DFT results

Pd2GeIn (space group #21) by PBEsol+SOC => near-Fermi-level density of states (DOS, window half-width ≈ 0.2 eV) 0.499 states/eV per atom, Fermi-surface average of vF 5.599 10⁵ m/s
SiSn (space group #51) by LDA (remark: doubtful: the k-mesh, or the interpolation on it, may be too coarse) => near-Fermi-level density of states (DOS, window half-width ≈ 0.2 eV) 0.376 states/eV per atom, Fermi-surface average of vF 10.25 10⁵ m/s
AgAl (space group #187) by PBE => near-Fermi-level density of states (DOS, window half-width ≈ 0.2 eV) 0.247 states/eV per atom, Fermi-surface average of vF 10.23 10⁵ m/s
NbMoS2Se2 (space group #187), +3% biaxial strain in the (0001) plane by GFN1-xTB (tight binding) => near-Fermi-level density of states (DOS, window half-width ≈ 0.2 eV) 0.872 states/eV per atom, strain energy 14.68 meV per atom, average of the two in-plane principal stresses (tension taken as positive) 4.135 GPa
TaMoS2Se2 (space group #156) by LDA => near-Fermi-level density of states (DOS, window half-width ≈ 0.2 eV) 0.439 states/eV per atom
B2 CoGa (space group #221), +3% biaxial strain in the (110) plane by PBE => near-Fermi-level density of states (DOS, window half-width ≈ 0.2 eV) 0.643 states/eV per atom, Fermi-surface average of vF 2.675 10⁵ m/s, strain energy 18.41 meV per atom, average of the two in-plane principal stresses (tension taken as positive) 7.814 GPa
In4As3N (space group #215), on the lattice of In4P3N by LAK (remark: doubtful) => near-Fermi-level density of states (DOS, window half-width ≈ 0.2 eV) 0.021 states/eV per atom
Ga2AsSb (space group #160), +1.5% uniaxial strain along [0001] by PBEsol => near-Fermi-level density of states (DOS, window half-width ≈ 0.2 eV) 0.033 states/eV per atom, strain energy 1.925 meV per atom, uniaxial stress σ (positive in tension) 1.600 GPa
Cd2Au2O5 (space group #164) by PBE+D3(BJ) => near-Fermi-level density of states (DOS, window half-width ≈ 0.2 eV) 0.566 states/eV per atom
MgSn3S4 (space group Pmm2), at 4.5 GPa by revTPSS (remark: doubtful) => near-Fermi-level density of states (DOS, window half-width ≈ 0.2 eV) 0.023 states/eV per atom
Hf2TaC3 (space group P-3m1) by PBE => near-Fermi-level density of states (DOS, window half-width ≈ 0.2 eV) 0.228 states/eV per atom
NbV2In (space group #40), -0.75% biaxial strain in the (001) plane by revTPSS => near-Fermi-level density of states (DOS, window half-width ≈ 0.2 eV) 1.199 states/eV per atom